DFT results

[r²SCAN] amorphous In-Ga-Zn oxide (In:Ga:Zn = 3:1:2), O atom (bonded to 2 In, 1 Ga and 1 Zn; 2.87 Å from the defect) at an O vacancy holding one H (charge +1; as H on metal; the missing O was bonded to 3 In; nearest metals In at 2.0 Å, In at 2.0 Å, In at 2.2 Å, Ga at 3.5 Å and Zn at 3.7 Å) (remark: such values missed their lab check; a learned potential made the glass): quadrupole coupling C_Q of ¹⁷O = 2.83 MHz, field-gradient asymmetry η = 0.52
[transition-state theory on optB88-vdW//r²SCAN+rVV10] (2×1) oxygen-covered Mo(110) surface (½ ML in threefold sites), reaction aniline → NHPh* + H* (by N-H scission, on the surface's metal atoms), 1.12 nm² cell, gas at 10 Pa (remark: r2SCAN+rVV10 missed its lab check on sticking probabilities): Arrhenius activation energy of the reaction from the adsorbed state (250 °C) = 1.03 eV, log10 of the rate constant of the reaction from the adsorbed state in s⁻¹ (250 °C) = 2.8, log10 of the reverse rate constant in s⁻¹ (250 °C) = 0.2, log10 of the reaction probability per collision (250 °C) = -3.3
[ωB97X-D3(BJ)] gaseous Ir(SiH3)(CO)4⁺, doublet, cation of: tetracarbonyl(silyl)iridium: zero-point energy = 1.627 eV
[r²SCAN] c-Si, Si-vacancy-assisted migration of Si-site N, path: the lowest for long-range travel, charge 0: migration barrier = 3.06 eV
[ωB97M-V/SMD//B3LYP-D4] neutral hydrolysis of the Si-O bond in the silicon oxynitride cluster model Si(NH2)2(OH)-OSiH3 in water, 3 further explicit waters, in pure water, associative path (remark: this method missed its lab check): Gibbs energy of the reactant complex relative to the separated reactants (25 °C) = 14.6 kJ/mol, Gibbs energy of the first transition state relative to the separated reactants (Si-O forms and 2 H transfers, 25 °C) = 62.8 kJ/mol, Gibbs energy of the first intermediate relative to the separated reactants (adduct, 25 °C) = -10.3 kJ/mol, Gibbs energy of the second transition state relative to the separated reactants (H transfer, 25 °C) = 13.9 kJ/mol, Gibbs energy of the second intermediate relative to the separated reactants (adduct, 25 °C) = 7.6 kJ/mol, Gibbs energy of the third transition state relative to the separated reactants (Si-O forms and H transfer, 25 °C) = 50.1 kJ/mol
[r²SCAN] In-Ga-Zn oxide (amorphous, 1:3:6 metal atomic ratio), Zn atom (bonded to 4 O; 3.53 Å from the defect) at interstitial H (charge -1; as a hydroxyl; nearest metals Zn at 2.5 Å, Zn at 2.6 Å, In at 2.7 Å, Ga at 3.0 Å and Zn at 3.0 Å) (remark: not checked against measurements; a learned potential made the glass; it may ionize in a larger cell; metals trap two of the electrons, and in HSE06 such forms are almost never as stable as charge +1; includes a lasting rearrangement of the glass; without the cell's charged background, about 0.2 eV higher per unit of positive charge; with the core hole its sign may differ): initial-state Zn 1s binding-energy shift (relative to its element's mean in the defect-free film) = -0.01 eV, initial-state Zn 1s binding-energy shift (relative to the same atom without the defect) = -0.19 eV
[r²SCAN+rVV10] vacuum-separated ZrO2 (100) slab containing 12 cation layers and constructed from the monoclinic structure (space group P21/c), bare (remark: not checked against measurements): mean bond length in cation layer 1 (counted from the surface, mean of both faces) = 2.086 Å, mean bond length in cation layer 2 (counted from the surface, mean of both faces) = 2.139 Å, mean bond length in cation layer 3 (counted from the surface, mean of both faces) = 2.144 Å, mean bond length in cation layer 4 (counted from the surface, mean of both faces) = 2.143 Å, mean bond length in cation layer 5 (counted from the surface, mean of both faces) = 2.143 Å, mean bond length in cation layer 6 (counted from the surface, mean of both faces) = 2.143 Å
[DD-RSH-CAM] rock-salt MgO, Sr replacing Mg (remark: a further charge may be stable): highest stable charge = 1 e, lowest stable charge = 0.00 e